C₄H₇N₇O₄ [P-1, No. 2] by r²SCAN+rVV10 -> occupation n_2p per C atom 2.4, mean energy of the filled carbon 2p states measured from the valence band edge -5.97 eV, occupation n_1s per H atom 0.6, mean energy of the filled hydrogen 1s states measured from the valence band edge -6.18 eV, occupation n_2p per O atom 4.4, mean energy of the filled oxygen 2p states measured from the valence band edge -3.85 eV
CoFeYB₂ [I-4m2, No. 119] by DFT-r2SCAN -> B0 148 GPa
ZnNi₆Ti [P4/mmm, No. 123] by DFT-r2SCAN -> C11 351 GPa, C12 88.6 GPa, C13 168 GPa, C33 280 GPa, C44 136 GPa, C66 59.2 GPa
GaLa₂N₃ [C2/c, No. 15] by r²SCAN shifted to the HSE06 gap -> direct-transition absorption onset at α = 1 × 10⁴ cm⁻¹ 2.98 eV, calculated optical absorption onset relative to Eg 0.35 eV, direct-transition absorption onset at α = 10 × 10⁴ cm⁻¹ 3.33 eV, direct-transition absorption coefficient α(589 nm) 0.00 per μm, photovoltaic efficiency limit of a 0.5 μm film from direct optical transitions 4.6 %
KCsSiTeS₂ [C2/m, No. 12] by r²SCAN+rVV10 -> CBM effective mass 1.10 m_e
Ag2CdZn3Ga2S8 [P1] by DFT-r2SCAN -> ⟨q_Bader⟩(Ag) 0.43 e, ⟨q_Bader⟩(Cd) 0.95 e, ⟨q_Bader⟩(Zn) 0.98 e, ⟨q_Bader⟩(Ga) 1.34 e, ⟨q_Bader⟩(S) -0.93 e
Zn₃LaSr [Cmcm, No. 63] by DFT-r2SCAN -> main component Vzz of the EFG tensor at Sr 0.65 ×10²¹ V/m², modulus of the strontium nuclear quadrupole coupling e²Qq/h 4.81 MHz, highest pure quadrupole resonance frequency of strontium 0.784 MHz
ullmannite-type IrSbSe, Sb-121 Mossbauer data by DFT-r2SCAN -> isomer shift (IS) at the Sb site relative to InSb 0.33 mm/s, quadrupolar coupling constant at the Sb nucleus -17.42 mm/s, main component Vzz of the EFG tensor at Sb 39.7 ×10²¹ V/m², EFG asymmetry parameter η at the Sb site 0.00
Tl₅Fr₄As [I4, No. 79] by DFT-r2SCAN -> heat of formation -0.24 eV per atom
MnZn₄O₅ [Cm, No. 8] by r²SCAN+U -> heat of formation -1.75 eV per atom
Ag₂PtLa₅ [Pbam, No. 55] by DFT-r2SCAN -> average volume of lanthanum atoms by Bader partitioning 27.0 Å³, average volume of platinum atoms by Bader partitioning 36.4 Å³, average volume of silver atoms by Bader partitioning 34.5 Å³
C₈H₈N₆NiS₂ [P2₁/c, No. 14] by DFT-HSE06 -> calculated VBM–CBM gap 3.98 eV
ZnSrAsF [P4/nmm, No. 129] by DFT-r2SCAN -> shear modulus G 34.4 GPa, Young's modulus E 86.7 GPa, Poisson coefficient 0.26, crystal density 5.35 g cm⁻³, bulk modulus (K) 59.5 GPa, elastic anisotropy index Aᵁ 0.46
TiLaSi₃ [P6₃/mmc, No. 194] by DFT-r2SCAN -> calculated VBM–CBM gap 0.00 eV
RhNi₄Y [Cmmm, No. 65] by DFT-r2SCAN -> magnetization M 0.36 μB/atom
Ag₂BaSiTeSe₃ [Cm, No. 8] by r²SCAN+rVV10 shifted to the HSE06 gap -> RI at 589 nm (vibration direction 6° from a) 2.72, refractive index n along [010] at λ = 589 nm 2.96, n (λ = 589 nm, E nearly ⊥ ab) 3.04
TlF₅ [Cm, No. 8] by r²SCAN+rVV10 -> CBM effective mass 0.99 m_e
HfCe₂Cs₂Se₆ [C2/m, No. 12] by r²SCAN+rVV10 -> NN Hf–Se separation 2.70 Å, NN Ce–Se separation 2.97 Å, NN Cs–Se separation 3.57 Å
Ga₃FeY [Pm-3m, No. 221] by DFT-r2SCAN -> occupation n_4p per Ga atom 2.2, occupied Ga 4p band center relative to the Fermi level -3.36 eV
PtSc₃Si₃ [Pnma, No. 62] by DFT-r2SCAN -> B0 128 GPa
Ni₂Mg₃La₄ [P2/m, No. 10] by DFT-r2SCAN -> main component Vzz of the EFG tensor at Ni 5.63 ×10²¹ V/m², EFG asymmetry parameter η at the Ni site 0.81, modulus of the nickel nuclear quadrupole coupling e²Qq/h 22.1 MHz, highest pure quadrupole resonance frequency of nickel 12.2 MHz
Zn₂AgMg₈ [C2/m, No. 12] by DFT-r2SCAN -> reflectivity (450 nm) 84 %, reflectivity (550 nm) 84 %, reflectivity (633 nm) 83 %, reflectivity (650 nm) 83 %
CoFeV4O12 [P1] by r²SCAN+U -> average volume per atom 13.5 A^3/atom
C3H12NNaO8P2 [P-1] by r²SCAN+rVV10 shifted to the HSE06 gap -> refractive index (589 nm, 36° from c) 1.58, refractive index at 589 nm in a direction 45° from the b axis 1.58, RI at 589 nm (vibration direction 32° from a) 1.59
Ag₃Te [I4/mmm, No. 139] by DFT-r2SCAN -> CIELAB lightness L* 76, CIELAB a* -3, color parameter b* 2, CIE 1976 a,b chroma 3
AgCuSr₂Sb₂ [P-6m2, No. 187] by r²SCAN+rVV10 -> calculated VBM–CBM gap 0.13 eV
C₅H₆N₂O₅ [P-1, No. 2] by r²SCAN+rVV10 shifted to the HSE06 gap -> refractive index extrapolated to infinite wavelength 1.75, ε_inf 3.06, refractive index at a wavelength of 589 nm 1.80, zero-frequency electronic birefringence Δn(0) 0.523, birefringence (λ = 589 nm) 0.609, Abbe's number 16
NbCrSr₂O₆ [Fm-3m, No. 225] by r²SCAN+U -> magnetization M 0.00 μB/atom
ZnAu₄Y₂ [C2/m, No. 12] by DFT-r2SCAN -> heat of formation -0.72 eV per atom
GaPd₆Mg [Cmmm, No. 65] by DFT-r2SCAN -> σ_abs/V for a small spherical nanoparticle in water at λ = 400–700 nm 19 μm²/μm³, σ_abs/V for a small spherical nanoparticle in water at λ = 700–1350 nm 5.1 μm²/μm³
monoclinic strontium carbide by DFT-r2SCAN -> C46 19.5 GPa
Al₂AgPd [Fm-3m, No. 225] by DFT-r2SCAN -> average volume per atom 15.0 A^3/atom